Calculated properties

compound & symmetry & theory & electronic permittivity & ionic permittivity & refractive index & birefringence & reflectance below the gap & electronic polarisability [Å³ per formula unit] \\
\hline
NaMg4(AsO4)3 & I-42d & r2SCAN & 2.92 & 4.64 & 1.71 & 0.041 & 0.068 & 20.7 \\